N dopant at the O site of amorphous Ga-Zn-O with cation ratio Ga:Zn = 1:1, at the position of a host O atom formerly bound to Ga (1.88 Å), Ga (1.88 Å) and Ga (1.97 Å) by r2SCAN (remark: a learned potential made the glass; not checked against measurements, and a related check on crystals missed; a single hole may be bound too weakly; one site in one model) -> effective electron correlation energy (U) 0.62 eV
Ag-decorated Σ9 (114)[1-10] symmetric tilt grain boundary in bcc Mo, solute coverage of 1.19 nm⁻² by PBEsol (remark: the same calculation in r2SCAN missed its lab check) -> min. E_seg, E(most stable segregation site) − E(most stable site in bulk Mo) -1.25 eV
gas-phase reaction Al(CH3O)Cl2 → Al(HCHO)Cl2 + H by ωB97M(2)//PBE0-D3(BJ) (remark: not checked against measurements) -> reaction enthalpy Δ_rH at T = 298 K 403.4 kJ mol⁻¹
the gas-phase ligand exchange MoF6 + SiH2I2 → MoF5I + SiH2FI by PBE0-D3(BJ)//ωB97X-D3(BJ) (remark: not checked against measurements) -> enthalpy change of the reaction at 298 K -14.2 kJ mol⁻¹
V_O near the interface of amorphous HfO2 deposited on monolayer WS2, distance to interface 1 = 5.2 Å, in a-HfO2, Hf coordination number 4 by TASK (remark: one site in one model; one charge is only metastable; includes a wider rearrangement of the stack; not converged with the cell's size; a lower structure may be missing; the same calculation in HSE06 missed its lab check) -> trap level E_t(+2/+1) measured from E_V of the WS2 monolayer 4.41 eV, trap level E_t(+2/0) measured from E_V of the WS2 monolayer 3.34 eV
amorphous In-Ga mixed oxide with a molar In-to-Ga ratio of 3:1, H atom (neighbours Ga at 1.61 Å (which has 3 O), In at 2.06 Å (5 O); nearest O at 2.55 and 2.69 Å) at an O vacancy holding one H (charge +1; as H on metal; the missing O was bonded to 1 In and 2 Ga; nearest metals Ga at 1.8 Å, Ga at 2.2 Å, In at 2.3 Å, In at 3.2 Å and Ga at 3.2 Å) by HSE06 on r2SCAN geometries (remark: such values missed their lab check, which had only other elements; a learned potential made the glass) -> quadrupolar coupling C_Q(²H) 0.066 MHz, η_Q 0.35
α-cristobalite SiO2(101) with 4.9 single silanols per nm², band of the umbrella of SiH3 bonded to O (mixed with the O-Si stretch of SiH3 bonded to O; the lower in wavenumber of 2 such; one mode per cell) at the reacting site after the step Hf-O-H* + SiH3(NiPr2) → Hf-O-SiH3* + HNiPr2 (earlier: HfCl4 binds at O-H and loses Cl as HCl, then H2O replaces the grafted group's Cl with OH, releasing HCl (three times)), 1.6 nm² cell by PBEsol (remark: not checked against measurements; the product may have lower forms; rough, from few k-points) -> in-plane infrared intensity I_x + I_y per cell 170 km/mol
layered hexagonal AlN (layers constrained to be planar) with 8.33% of the cations replaced by In atoms that fill adjacent basal planes one after another, Al44In4N48 supercell, zero stress by r2SCAN+rVV10 (remark: not checked against measurements) -> ΔE vs. wurtzite (B4) 273.3 meV per formula unit
clean (100) surface of TiN, reaction Ru(EtCp)(dmpd) → Ru(EtCp)* + dmpd* (Ru(EtCp)(dmpd) = (2,4-dimethylpentadienyl)(ethylcyclopentadienyl)ruthenium) at a full inhibitor layer of butanal (bound by butanal → C4H7O* + ½ H2; 5.6 per nm²), in-plane cell area 1.78 nm², pressure of the gas 10 Pa by transition-state theory on r2SCAN+rVV10 (remark: not checked against measurements; a surface atom is drawn up, over an unknown barrier; from a constrained structure, not a true saddle; the final products' energy is unknown; the inhibitors move aside, over an unknown barrier; with estimated vibrations) -> lg(r_net / s⁻¹) per site, competing pathways excluded, T = 150 °C -86.2, lg(r_net / s⁻¹) per site, competing pathways excluded, T = 250 °C -70.0, lg(r_net / s⁻¹) per site, competing pathways excluded, T = 350 °C -59.0
bare (0001) surface of α-Al2O3, F atom (bonded to Al of the surface; one of 2 alike) of reacted SiF2 (split into Si (on O) and 2 × F (on Al)), 0.73 nm⁻² coverage by r2SCAN ΔSCF on r2SCAN+rVV10 geometries (remark: not checked against measurements; other products may be lower) -> E_B(F 1s) − E_B(F 1s, F bonded to Si in SiF2 gas) -4.31 eV, initial-state term of ΔE_B(F 1s) relative to F attached to Si in SiF2 gas -3.34 eV, final-state term of ΔBE(F 1s) vs. gas-phase SiF2 (reference F bonded to Si) -0.97 eV
a-InGaZnO (In:Ga:Zn = 10:1:1), Ga atom (bonded to 4 O; 3.64 Å from the defect) at an O vacancy holding one H (charge -1; as H on metal; the missing O was bonded to 3 In; nearest metals In at 2.1 Å, In at 2.1 Å, In at 3.1 Å, In at 3.6 Å and Ga at 3.7 Å) by r2SCAN (remark: such values missed their lab check; a learned potential made the glass; it may ionize in a larger cell; metals trap two of the electrons, and in HSE06 such forms are almost never as stable as charge +1; includes a lasting rearrangement of the glass; the sign means little, as η is near 1) -> nuclear quadrupole coupling constant C_Q of ⁷¹Ga -5.6 MHz, η_Q 0.93
a parallel bilayer of MgCl2 on H-MoTe2 midway between AbA BcA and AbA CaB stacking, sites lettered from the bottom, anions in capitals, strained to a common lattice by optB86b-vdW (remark: not checked against measurements; sensitive to the choice of valence shells) -> energy change on going from AbA BcA to this stacking 13.08 meV per unit cell, vdW gap d_vdW (atomic plane to atomic plane) 3.517 Å
F-covered monoclinic HfO2(-111), 18.3 F atoms/nm², ligand transfer F* + AlCl(CH3)2 → CH3* + AlFCl(CH3), which hands CH3 to a top Hf atom (originally bonded to 5 F and 3 O; already with 2 CH3 in place of as many F), 1.31 nm² slab cell by transition-state theory on RPBE//r2SCAN+rVV10 (remark: r2SCAN+rVV10 missed its lab check on barriers; a higher saddle may lie on the way; a surface atom is also pulled from its site; the barrier may be largely the molecule's release from another site; the products lie above the transition state; the starting surface has a lower form; the surface is metastable, as it has a lower form) -> log10 of the pseudo-first-order rate constant in s⁻¹ per free site, from the gas at 1 Torr and 150 °C -4.8, log10 of the pseudo-first-order rate constant in s⁻¹ per free site, from the gas at 1 Torr and 250 °C -4.1, log10 of the pseudo-first-order rate constant in s⁻¹ per free site, from the gas at 1 Torr and 350 °C -3.5
IrAl [No. 221], free-standing 0.64 nm thick (110) film, thickness: 3 atomic layers, adsorbate: H (ordered, top side only), coverage: 7.9 atoms/nm² by RPBE on rescaled r2SCAN geometries (remark: this method missed its lab check on elements' work functions) -> WF (avg. of top and bottom faces) 5.01 eV
epsilon-Cu3Sn [No. 59], axes labelled so that a is shorter than b by PBEsol + Boltzmann transport (remark: the same calculation in r2SCAN missed its lab check) -> phonon-limited electrical resistivity along a at 673 K 12.2 micro-ohm cm, ρ_ph along the b axis at 673 K 13.8 micro-ohm cm, electron-phonon resistivity at 673 K along [001] 15.4 micro-ohm cm, direction-averaged phonon-limited resistivity at 673 K 13.7 micro-ohm cm
amorphous In-Zn oxide (In:Zn = 1:3), O atom (bonded to 1 In and 3 Zn at 1.91 to 2.24 Å), defect-free, quenched sample 4 by r2SCAN (remark: such values missed their lab check; a learned potential made the glass; the sign means little, as η is near 1) -> oxygen-17 quadrupolar coupling C_Q -2.17 MHz, η_Q 0.93